Simulation summary

r2SCAN meta-GGA gives a (100) slab of MgNb2S4 in Pnnm, no. 58 (a half layer of MgNb2 termination above 2 S, 2 S, MgNb2 and 2 S, from the bulk band edges) an electron affinity of 3.44 eV.
r2SCAN+rVV10 predicts that a (011) slab of OsBr4 in Pbca, no. 61 (Br (out of OsBr3) termination above Br (out of OsBr3), OsBr2 (out of OsBr3), Br, OsBr2 (out of OsBr3) and Br, from the bulk band edges) has an electron affinity of 5.86 eV.
r2SCAN meta-GGA gives the (010) surface of CaBiVO5 in Pbca (ending in Bi over O, from the bulk band edges) an electron affinity of 2.25 eV.
r2SCAN+U gives a (101) slab of Nd4Ni3O8 in I4/mmm, no. 139 (NiO termination above NiO and O, from the bulk band edges) (remark: 4f levels left out) an electron affinity of 3.32 eV.
HSE06 hybrid DFT gives a (100) slab of RuSbS in P21/c, no. 14 (S termination above Ru, from the bulk band edges) an electron affinity of 3.82 eV.
r2SCAN+rVV10 gives the (100) surface of Sn4Se3S in Pm (ending in Sn over Se, from the bulk band edges) an electron affinity of 3.70 eV.
HSE06 hybrid DFT gives a (10-1) slab of α-Cu2P2O7 in C2/c, no. 15 (O termination above O (out of CuO), O (out of PO), P (out of PO), Cu (out of CuO) and O, from the bulk band edges) an electron affinity of 5.13 eV.
r2SCAN meta-GGA gives a (0001) slab of RuIrF6 in R-3, no. 148 (a half layer of Ir termination above 3 F, from the bulk band edges) an electron affinity of 6.49 eV.
HSE06 hybrid DFT predicts that a (10-11) slab of LiMg4Os2H13 in P63/mmc, no. 194 (MgH termination above MgH3, from the bulk band edges) has an electron affinity of 1.23 eV.
HSE06 hybrid DFT gives a (0001) slab of CsTa3O6(SeO3)2 in P-3m1, no. 164 (a half layer of Cs termination above 3 O, from the bulk band edges) an electron affinity of 2.22 eV.
r2SCAN+rVV10 predicts that a (0001) slab of Gd2(C3H2O6)3·6H2O in R32, no. 155 (Gd termination above 3 O, from the bulk band edges) has an electron affinity of 2.75 eV.
HSE06 hybrid DFT predicts that the (110) surface of CaAlTaO5 in C2/c (ending in O over Ca, from the bulk band edges) has an electron affinity of 2.16 eV.